Si-site Mo in free-standing MoSi2N4 single layer | HSE (remark: such sites, shapes and spins missed their lab check) | total spin magnetisation (q = +1) 1 μ_B | total spin magnetisation (q = 0) 2 μ_B | total spin magnetisation (q = -1) 3 μ_B
O vacancy near the interface of orthorhombic Hf0.5Zr0.5O2(100) on amorphous SiO2, site 4.5 Å inside orthorhombic Hf0.5Zr0.5O2, counted from interface 2, coordinated to 1 Hf and 2 Zr | HSE (remark: one site in one model) | total spin magnetic moment (q = -1) 1 μ_B | shortest interatomic distance across the vacant site, Hf-Zr, for charge state q = -1 3.40 Å | peak single-atom spin from Hirshfeld population analysis, on Zr, in the -1 charge state 0.38 μ_B
V_O defect in the interface region of a-HfO2 on a-InGa3Zn2O8, mixed Ga/In coordination (2 Ga, 1 In), 6.3 Å inside a-InGa3Zn2O8 from interface 1 | HSE (remark: one site in one model) | total spin magnetic moment (q = 0) 0.00 μ_B | smallest Ga-Ga interatomic distance across the vacant site (charge state 0) 2.42 Å
a Si dangling bond (backed by three O) with added F near the interface of nitrided SiO2 on Si(001), 5.9 Å into the amorphous SiO2 from interface 1 | HSE (remark: one site in one model) | total spin magnetic moment (q = 0) 0.00 μ_B | distance from the F atom to its nearest bonded neighbor, Si, in the 0 charge state 1.576 Å | intrinsic atomic orbital (IAO) partial charge of F in charge state 0 -0.54 e
a Si vacancy near the interface of SiO2 on Si0.75Ge0.25(001) strained to Si, 4.8 Å into the Si0.75Ge0.25 from interface 2, at a site bonded to 1 Ge + 3 Si | HSE (remark: one site in one model) | total spin magnetic moment (q = -1) 1 μ_B | shortest interatomic distance across the vacant site, Si-Ge, for charge state q = -1 2.65 Å | peak single-atom spin from Hirshfeld population analysis, on Si, in the -1 charge state 0.36 μ_B
chromium interstitial embedded in the layer of an unsupported 2H-MoSe2 monolayer | HSE (remark: the same atoms are lower as another defect; such sites, shapes and spins missed their lab check) | total spin magnetisation (q = 0) 2 μ_B | shortest Cr–Mo interatomic distance at charge 0 2.31 Å | net Bader charge of Cr in the 0 charge state 0.81 e | total spin magnetisation (q = -1) 3 μ_B | shortest Cr–Mo interatomic distance at charge -1 2.33 Å | net Bader charge of Cr in the -1 charge state 0.77 e
V_O + S near the interface of a-Al2O3 on a-InGaZn4O7, z = 0.1 Å into amorphous Al2O3, with z = 0 at interface 1 | HSE (remark: one site in one model; the defect moves or rebonds away from this site; its depth differs with its charge) | total spin magnetic moment (q = +2) 0.00 μ_B | distance from the S atom to its nearest bonded neighbor, O, in the +2 charge state 1.649 Å | intrinsic atomic orbital (IAO) partial charge of S in charge state +2 -0.05 e
Fe on Ga's site with added H near the interface of amorphous Al2O3 on amorphous InGaZnO4, 2.3 Å into the amorphous InGaZnO4 from interface 1 | HSE (remark: one site in one model) | total spin magnetic moment (q = 0) 4 μ_B | peak single-atom spin from Hirshfeld population analysis, on Fe, in the 0 charge state 3.59 μ_B
one NO molecule on free-standing monolayer h-BN with a four-atom hole (one N and its three neighbours) whose 6 rim atoms are replaced by O, in its physisorption well on the way in | RPBE-D3(0) on r²SCAN+rVV10 geometries | net spin moment 1 μ_B
near-interface O vacancy in Al2O3/4H-SiC(0001), 4H-SiC(000-1)/a-Al2O3, C face, interface 2, 1.8 Å into a-Al2O3, site coordinated by 3 Al | HSE (remark: one site in one model) | total spin magnetic moment (q = -1) 1 μ_B | smallest Al-Al interatomic distance across the vacant site (charge state -1) 2.57 Å | peak single-atom spin from Hirshfeld population analysis, on Al, in the -1 charge state 0.26 μ_B
interstitial H near the interface of SiO2 with the ±c faces of 4H-SiC, 4.1 Å into the amorphous SiO2 from interface 2, the C face, (000-1), of 4H-SiC against SiO2, bonded to 1 O at charge +1, bonded to 1 Si at charge -1 | HSE (remark: one site in one model) | total spin magnetic moment (q = +1) 0.00 μ_B | distance from the H atom to its nearest bonded neighbor, O, in the +1 charge state 0.969 Å | intrinsic atomic orbital (IAO) partial charge of H in charge state +1 0.41 e
interstitial H near the interface of h-BN on monolayer MoS2, 3.6 Å into the h-BN from interface 2, bonded to 1 N at charge +1, bonded to 2 B at charge -1 | HSE06+D3(BJ) (remark: one site in one model) | total spin magnetic moment (q = +1) 0.00 μ_B | distance from the H atom to its nearest bonded neighbor, N, in the +1 charge state 1.036 Å | intrinsic atomic orbital (IAO) partial charge of H in charge state +1 0.36 e
interface-adjacent H interstitial in the Al2O3/GaN(0001) heterostructure, depth 5.1 Å in GaN from interface 2 (N-polar (000-1) GaN/Al2O3), q = +1: bonded to 1 N, q = -1: bonded to 3 Ga | HSE (remark: one site in one model) | total spin magnetic moment (q = +1) 0.00 μ_B | distance from the H atom to its nearest bonded neighbor, N, in the +1 charge state 1.005 Å | intrinsic atomic orbital (IAO) partial charge of H in charge state +1 0.24 e
sulfur interstitial embedded in the layer of an unsupported 2H-WS2 monolayer | HSE (remark: the same atoms are lower as another defect; such sites, shapes and spins missed their lab check) | total spin magnetisation (q = +2) 0.0 μ_B | total spin magnetisation (q = +1) 1 μ_B | total spin magnetisation (q = 0) 0.0 μ_B | total spin magnetisation (q = -2) 2 μ_B
C on Se's site in free-standing monolayer MoSSe (Janus 2H) | HSE (remark: such sites, shapes and spins missed their lab check) | total spin magnetisation (q = +1) 1 μ_B | shortest C–Mo interatomic distance at charge +1 1.99 Å | net Bader charge of C in the +1 charge state -0.89 e | total spin magnetisation (q = 0) 0.0 μ_B | shortest C–Mo interatomic distance at charge 0 2.01 Å | net Bader charge of C in the 0 charge state -0.88 e
single S atom on a pristine freestanding hexagonal SiO2 bilayer, in the landing configuration | HSE06-D3(BJ) on r²SCAN+rVV10 geometries | net spin moment 2 μ_B | calculated occupied–unoccupied gap at the Brillouin-zone centre (84-atom periodic sheet) 2.30 eV
titanium ad-atom on a free-standing InSe sheet one layer thick | HSE (remark: the spin is unsure; such sites, shapes and spins missed their lab check) | total spin magnetisation (q = 0) 2 μ_B
Si_3≡Si• defect near the interface of the Hf0.5Zr0.5O2/SiO2/Si(001) stack, distance from interface 1 0.6 Å, within Si, upper (001) face adjoining SiO2 | HSE (remark: one site in one model) | total spin magnetic moment (q = -1) 0.00 μ_B | shortest bond length of the Si atom, to Si, charge state -1 2.392 Å | intrinsic atomic orbital (IAO) partial charge of Si in charge state -1 -0.32 e
Au adatom on a freestanding 1T-phase HfS2 monolayer | HSE (remark: such sites, shapes and spins missed their lab check) | total spin magnetisation (q = +1) 0.0 μ_B | shortest Au–S interatomic distance at charge +1 2.27 Å | vertical height of Au above the outermost atomic layer of the monolayer, charge state +1 0.76 Å | net Bader charge of Au in the +1 charge state 0.10 e | total spin magnetisation (q = -1) 0.0 μ_B | shortest Au–Hf interatomic distance at charge -1 2.69 Å
extra N atom at an interstitial site inside free-standing monolayer WSi2N4 | HSE (remark: the same atoms are lower as another defect; such sites, shapes and spins missed their lab check) | total spin magnetisation (q = +1) 0.0 μ_B | total spin magnetisation (q = 0) 1 μ_B | total spin magnetisation (q = -1) 0.0 μ_B | total spin magnetisation (q = -2) 1 μ_B
opposite-side Se divacancy in free-standing 1T-phase monolayer PtSe2 | HSE (remark: may be a broken-symmetry spin state; such sites, shapes and spins missed their lab check) | total spin magnetisation (q = 0) 0.0 μ_B
Ga-site Bi in free-standing GaS single layer | HSE (remark: such sites, shapes and spins missed their lab check) | total spin magnetisation (q = +2) 0.0 μ_B | shortest Bi–S interatomic distance at charge +2 2.52 Å | net Bader charge of Bi in the +2 charge state 1.11 e | total spin magnetisation (q = +1) 1 μ_B | shortest Bi–S interatomic distance at charge +1 2.60 Å | net Bader charge of Bi in the +1 charge state 0.98 e
N vacancy near the interface of Si3N4 on the polar faces of Al0.25Ga0.75N, Si3N4/Al0.25Ga0.75N interface #2 (N-polar, (000-1)), 2.3 Å on the amorphous Si3N4 side, bonded to 3 Si | HSE (remark: one site in one model; the defect moves or rebonds away from this site) | total spin magnetic moment (q = -2) 1 μ_B | smallest Si-Si interatomic distance across the vacant site (charge state -2) 2.70 Å | peak single-atom spin from Hirshfeld population analysis, on Si, in the -2 charge state 0.41 μ_B
regular Si atom (as a self-trapping site) near the interface of monoclinic HfO2(001) on amorphous SiO2, z = 0.6 Å into a-SiO2 (z = 0 at interface 1), bonding neighbors: 4 O | HSE (remark: one site in one model) | total spin magnetic moment (q = 0) 0.00 μ_B
V_O defect in the interface region of a-HfO2 on a-In3GaZn2O8, mixed Hf/Zn coordination (2 Hf, 1 Zn), 0.1 Å inside a-HfO2 from interface 1 | HSE (remark: one site in one model) | total spin magnetic moment (q = +2) 0.00 μ_B | smallest Hf-Hf interatomic distance across the vacant site (charge state +2) 3.54 Å
an N dangling bond (backed by three Ga) with O in place of the N near the interface of SiO2 on the polar faces of GaN, 1.1 Å into the GaN from interface 2, the N face, (000-1), of GaN against SiO2 | HSE (remark: one site in one model) | total spin magnetic moment (q = 0) 0.00 μ_B | distance from the O atom to its nearest bonded neighbor, Ga, in the 0 charge state 1.884 Å | intrinsic atomic orbital (IAO) partial charge of O in charge state 0 -0.73 e
O vacancy in the near-interface region of a SiO2/Si3N4 heterostructure, z = 5.2 Å into a-SiO2 (z = 0 at interface 2), bonding neighbors: 2 Si | HSE (remark: one site in one model) | total spin magnetic moment (q = +1) 1 μ_B | smallest Si-Si interatomic distance across the vacant site (charge state +1) 4.16 Å | peak single-atom spin from Hirshfeld population analysis, on Si, in the +1 charge state 0.65 μ_B
Ni adatom on free-standing monolayer 2H-WSe2 | HSE (remark: such sites, shapes and spins missed their lab check) | total spin magnetisation (q = +1) 1 μ_B | shortest Ni–Se interatomic distance at charge +1 2.34 Å | vertical height of Ni above the outermost atomic layer of the monolayer, charge state +1 1.25 Å | net Bader charge of Ni in the +1 charge state 0.52 e | total spin magnetisation (q = 0) 0.0 μ_B | shortest Ni–Se interatomic distance at charge 0 2.22 Å
hydrogen interstitial near the heterointerface of an amorphous SiO2 film on amorphous InGaZnO4, within amorphous InGaZnO4, 0.9 Å off interface 1, attached to 1 O in charge state q = +1, to 2 Ga in charge state q = -1 | HSE (remark: one site in one model) | total spin magnetic moment (q = 0) 1 μ_B | intrinsic atomic orbital (IAO) partial charge of H in charge state 0 0.01 e | peak single-atom spin from Hirshfeld population analysis, on H, in the 0 charge state 0.46 μ_B
vacant O site with 2 N occupying 2 adjacent O sites, near the amorphous HfO2/amorphous In2O3 interface, z = 2.0 Å into amorphous HfO2, with z = 0 at interface 1 | HSE (remark: one site in one model) | total spin magnetic moment (q = +4) 2 μ_B | peak single-atom spin from Hirshfeld population analysis, on N, in the +4 charge state 0.82 μ_B
K adatom on a freestanding 1T-phase PtS2 monolayer | HSE (remark: such sites, shapes and spins missed their lab check) | total spin magnetisation (q = +1) 0.0 μ_B | shortest K–S interatomic distance at charge +1 3.31 Å | vertical height of K above the outermost atomic layer of the monolayer, charge state +1 2.61 Å | net Bader charge of K in the +1 charge state 0.93 e | total spin magnetisation (q = 0) 1 μ_B | shortest K–S interatomic distance at charge 0 3.10 Å
Sn_S defect in a free-standing 1T-SnS2 monolayer | HSE (remark: such sites, shapes and spins missed their lab check) | total spin magnetisation (q = +2) 0.0 μ_B | total spin magnetisation (q = +1) 1 μ_B | total spin magnetisation (q = 0) 0.0 μ_B | total spin magnetisation (q = -1) 1 μ_B | total spin magnetisation (q = -2) 0.0 μ_B